Computed values

Q: What does PBE give for LiCNi₃ (Pm-3m, #221)?
A: The second-order elastic constant C44 is 27.81 GPa, the largest atomic spin magnetic moment is 0.190 μB, the direction-averaged Drude plasma frequency is 3.131 eV, the (ρλ)_avg over directions is 11.65 10⁻¹⁶ Ω m², the Poisson's ratio (Hill) is 0.358 and the aggregate compressional wave velocity VP is 6.132 km/s.

Task: estimate the LDA result for Sc₃InGa₂N₆ (C2, #5) (constrained to the Sc₃InAl₂N₆ lattice).
Answer: calculated smallest valence-to-conduction band gap at the same k-point 1.686 eV

Task: estimate the PBE result for CuPt-ordered GaAlAs₂ (uniaxial strain ε = -3% along [1-100]).
Answer: wavenumber of the lowest-lying optical phonon at the Brillouin zone centre (negative if imaginary) 63.48 1/cm

Q: What does PBE give for HfMoCo₂Si₂ (Pmc2₁, #26)?
A: The calculated density is 9.215 g cm⁻³, the mean distance to the closest neighbouring atom is 2.393 angstrom, the lattice constant a is 3.688 angstrom, the b is 7.049 angstrom, the unit-cell parameter c is 6.217 angstrom and the mean bond length between the Mo site and its 16 nearest neighbours is 2.888 angstrom.